GaP, (10-10) thin film, about 10 Å thick
functional: rSCAN
electron affinity (EA): 3.88 eV

Y2Sc2InN5 (I4/mmm, No. 139), (110) surface plane, 9.5 Å film
functional: r2SCAN+rVV10
electron affinity (EA): 2.91 eV

Sr2ScVO6 (I4/m, No. 87), (100) surface plane, 11.1 Å film
functional: PBEsol
electron affinity (EA): 4.41 eV

tetragonal rutile SnO2, (001) surface plane, 4.9 Å film
functional: HSE06
electron affinity (EA): 5.58 eV
lab value: SnO2 (P42/mnm): electron affinity 4.8 eV

wurtzite MgSe, (11-20) surface plane, 6.3 Å film
functional: PBEsol+D3
electron affinity (EA): 3.27 eV

ZrGeO4 (C2/m, No. 12), (100) surface plane, 5.6 Å film
functional: PBEsol
electron affinity (EA): 3.05 eV

NbVO5 (Cm, No. 8), (010) surface plane, 7.5 Å film
functional: RPBE
electron affinity (EA): 4.81 eV

Li2GeO3 (Cmc21), (100) surface, 14.5 Å film
functional: PBE+D3(BJ)
electron affinity (EA): 2.15 eV

SrZn2As2 (P-3m1, No. 164), (11-20) surface plane, 8.5 Å film
functional: PBE
electron affinity (EA): 3.11 eV

TaVO5 (P21/m, No. 11), (010) surface plane, 9.3 Å film
functional: rSCAN
electron affinity (EA): 5.31 eV

HfSiO4 (P21/c, No. 14), (001) surface plane, 10.0 Å film
functional: HSE06@PBE
electron affinity (EA): 2.10 eV

Na4TlCl4Br (R-3m, No. 166), (11-20) surface plane, 6.1 Å film
functional: PBEsol
electron affinity (EA): 2.68 eV

HfTiO4 (I-4m2), (100) surface, 5.8 Å film
functional: PBE
electron affinity (EA): 4.02 eV

Pb5S4Se (I4/mmm, No. 139), (110) surface plane, 5.9 Å film
functional: LDA
electron affinity (EA): 3.27 eV

GeBiSbTe4 (P21/m, No. 11), nanosheet, 2 layers
functional: rev-vdW-DF2
electron affinity (EA): 4.39 eV

AlIn5Se6, nanosheet
functional: PBE+D3
remark: doubtful
electron affinity (EA): 4.30 eV